Computed values

| compound | space group | theory | formation energy [eV/atom] |
|---|---|---|---|
| Co2 Cu3 Mo3 | P-62m, no. 189 | MACE-MPA-0 (machine-learned potential) | 0.2 |